Computed values

Compound & Space group & Method & Nearest-neighbour Pd–Zn distance [Å] & Nearest-neighbour La–Pd distance [Å] \\
\hline
La2Pd4Zn5 & Fmmm & DFT-r2SCAN & 2.57 & 3.07 \\